DFT results

Compound & Symmetry & Method & Atomic volume [Å3/atom] \\
\hline
trigonal CsScGeBr$_{6}$ & #149 & MS2 & 39 \\